compound & symmetry & case & theory & remark & result \\
\hline
Sc₉ZrIn₂ & P4/mmm & - & hybrid DFT (HSE06) & - & electronic DOS in a window of about ±0.4 eV centered on the Fermi energy 0.948 states/eV per atom; arithmetic mean of the Voigt and Reuss shear moduli 35.23 GPa; VRH Young's modulus 89.61 GPa; elastic constant C11 95.64 GPa; elastic constant C12 49.12 GPa; elastic constant C13 52.45 GPa \\
Se & Pm3̄m & - & MS-B86bl & - & electronic DOS in a window of about ±0.4 eV centered on the Fermi energy 0.502 states/eV per atom \\
AlB2-type TiB₂ & - & Cd on the Ti site, 1 in 8 & vdW-DF-cx & - & electronic DOS in a window of about ±0.4 eV centered on the Fermi energy 0.186 states/eV per atom \\
Ni₆In₂C & P4/mmm & neutral Ni vacancy (13-fold site), 36-atom cell & DFT (r2SCAN) & - & electronic DOS in a window of about ±0.4 eV centered on the Fermi energy 0.619 states/eV per atom \\
LaAl₃Ge₂ & P6₃/mmc & neutral interstitial H, 48-atom cell & hybrid DFT (HSE06) & - & electronic DOS in a window of about ±0.4 eV centered on the Fermi energy 0.327 states/eV per atom \\
Nb₄CuSi & P4/mcc & Pt on the Cu site, 1 in 4 & hybrid DFT (HSE06) & - & electronic DOS in a window of about ±0.4 eV centered on the Fermi energy 0.650 states/eV per atom \\
HfCu₂Si₂ & I4/mmm & - & r²SCAN+SOC & - & electronic DOS in a window of about ±0.4 eV centered on the Fermi energy 0.254 states/eV per atom \\
Cu₃InO₆ & C2/m & Au on the Cu site (4-fold site), 1 in 9 & DFT (PBEsol) & doubtful: the cells may be in different spin or electronic states, so their differences needn't come from the stated change & electronic DOS in a window of about ±0.4 eV centered on the Fermi energy 0.570 states/eV per atom; spin polarisation in the vicinity of the Fermi level -0.33 %; largest atomic spin magnetic moment 0.398 μB \\
V4AuC2S & P-6m2 & Fe substituting for V (site 2 of 2), 1 in 16 & DFT (PBEsol) & - & electronic DOS in a window of about ±0.4 eV centered on the Fermi energy 0.709 states/eV per atom \\
Y₅RuIn₄ & P4/mmm & - & DFT (r2SCAN) & - & electronic DOS in a window of about ±0.4 eV centered on the Fermi energy 0.523 states/eV per atom \\
TaPt2S5Te & Cm & - & DFT (PBEsol) & - & electronic DOS in a window of about ±0.4 eV centered on the Fermi energy 0.289 states/eV per atom \\
CaZn₄Ge₃ & P4/mmm & - & PBEsol+D3(BJ) & - & electronic DOS in a window of about ±0.4 eV centered on the Fermi energy 0.209 states/eV per atom \\
ZrNbAl₄ & F4̄3m & Ti on the Zr site, 1 in 4 & DFT (r2SCAN) & - & electronic DOS in a window of about ±0.4 eV centered on the Fermi energy 0.415 states/eV per atom \\
MnPdNi & P6̄m2 & - & DFT (PBEsol) & - & electronic DOS in a window of about ±0.4 eV centered on the Fermi energy 1.154 states/eV per atom; spin polarisation in the vicinity of the Fermi level 11.44 %; largest atomic spin magnetic moment 3.439 μB \\
AuAg₂Sn & P4/mmm & Mg on the Ag site, 1 in 16 & DFT (r2SCAN) & - & electronic DOS in a window of about ±0.4 eV centered on the Fermi energy 0.285 states/eV per atom \\
CrIr₈ & I4/mmm & - & DFT-LDA & - & electronic DOS in a window of about ±0.4 eV centered on the Fermi energy 0.868 states/eV per atom \\
IrNiGe₂Si₂ & R3̄m & Bi on the Ge site, 1 in 8 & DFT-LDA & - & electronic DOS in a window of about ±0.4 eV centered on the Fermi energy 0.327 states/eV per atom \\
Cu2STe & I-42d & - & TASK & - & electronic DOS in a window of about ±0.4 eV centered on the Fermi energy 0.663 states/eV per atom \\
CrN & I4/m & Co on the Cr site, 1 in 12 & hybrid DFT (HSE06) & doubtful: the cells may differ in a second way, such as a distortion that only some of them made, so their differences needn't come from the stated change & electronic DOS in a window of about ±0.4 eV centered on the Fermi energy 0.310 states/eV per atom \\
Ca₉In₄N & P1̄ & neutral Ca vacancy (13-fold site), 28-atom cell & HISS & - & electronic DOS in a window of about ±0.4 eV centered on the Fermi energy 0.474 states/eV per atom \\
NiAs-type AlAs & - & - & WC & - & electronic DOS in a window of about ±0.4 eV centered on the Fermi energy 0.231 states/eV per atom \\
Mg4ZrNb3N8 & R-3m & W substituting for Nb, 1 in 6 & DFT (PBEsol) & - & electronic DOS in a window of about ±0.4 eV centered on the Fermi energy 0.292 states/eV per atom \\
Sc₈Ir₂Cu₃AuIn₂ & Pm & - & hybrid DFT (HSE06) & - & electronic DOS in a window of about ±0.4 eV centered on the Fermi energy 0.470 states/eV per atom; enthalpy of mixing ΔH_mix from the R3̄m end members Sc₄IrCu₂In and Sc₄IrAu₂In -0.095 meV per atom \\
Mg₄CuGa & I422 & Ag on the Mg site, 1 in 16 & DFT (PBEsol) & - & electronic DOS in a window of about ±0.4 eV centered on the Fermi energy 0.368 states/eV per atom \\
Sr₂Pd₂Zn₃ & C2/m & - & hybrid DFT (HSE06) & - & electronic DOS in a window of about ±0.4 eV centered on the Fermi energy 0.372 states/eV per atom \\
MoP & P3m1 & Gd on the Mo site, 1 in 18 & DFT (PBEsol) & - & electronic DOS in a window of about ±0.4 eV centered on the Fermi energy 0.424 states/eV per atom; spin polarisation in the vicinity of the Fermi level -0.72 %; M_tot per cell 6.905 μB; largest atomic spin magnetic moment 6.886 μB \\
Ti₂Co₂NiSi₄ & P3̄m1 & - & MS-PBEl & - & electronic DOS in a window of about ±0.4 eV centered on the Fermi energy 0.428 states/eV per atom \\
TiPd₂ & I4/mmm & Au on the Ti site, 11.1% Au & hybrid DFT (HSE06) & - & electronic DOS in a window of about ±0.4 eV centered on the Fermi energy 0.415 states/eV per atom \\
Y₅PtS₄ & I4/mmm & neutral antisite Pt on the Y sublattice (next to 6 S), 30-atom cell & DFT (r2SCAN) & - & electronic DOS in a window of about ±0.4 eV centered on the Fermi energy 0.463 states/eV per atom \\
SrMg₂Y & P4/mmm & neutral Sr vacancy, 32-atom cell & DFT (PBEsol) & - & electronic DOS in a window of about ±0.4 eV centered on the Fermi energy 0.988 states/eV per atom \\
Nb₄VN₅ & P6̄m2 & H on the N site (site 2 of 3), 1 in 20 & hybrid DFT (HSE06) & - & electronic DOS in a window of about ±0.4 eV centered on the Fermi energy 0.164 states/eV per atom \\
La2Au4Al3Si & P-4m2 & - & r²SCAN+rVV10+SOC & - & electronic DOS in a window of about ±0.4 eV centered on the Fermi energy 0.448 states/eV per atom \\